Computed values

Formula & Symmetry & System & Theory & Result \\
\hline
Ti$_3$Te & Pm$\bar{3}$n & - & DFT (r2SCAN) & lattice constant a 5.181 Å; crystallographic density D$_x$ 6.478 g/cm3; average nearest-neighbor distance 2.667 Å; Te–neighbour distance averaged over the 12 closest atoms 2.896 Å \\
NaMg$_2$InSe$_4$ & I$\bar{4}$2m & gallium substitutional on indium, 1 of 5 replaced & hybrid DFT (HSE06) & lattice constant a 6.245 Å; lattice parameter c 11.51 Å; ⟨d⟩ from the doped site to its 4 NNs 2.423 Å; change in cell volume per atom -1.221 % \\